Computed values

crystal; space group; theory; result
La2SnO2; I4/mmm; DFT-r2SCAN; "lanthanum electric field gradient (Vzz) 3.68 ×10²¹ V/m²; ηQ(La) 0.00; magnitude of CQ(La) 18.3 MHz; highest La NQR frequency 3.93 MHz; tin electric field gradient (Vzz) -43.7 ×10²¹ V/m²; ηQ(Sn) 0.00"
Ca₂CuAg; P2₁/m, no. 11; DFT-r2SCAN; "real part ε1 of the complex permittivity for 633 nm light -10; optical dielectric constant (imaginary part, 633 nm) 12"
SrCeZn₄; Imm2, no. 44; DFT-r2SCAN; ΔHf -0.29 eV/atom
ZrCo₆Zn₆; Immm, no. 71; r2SCAN + SOC; spin magnetization 0.65 T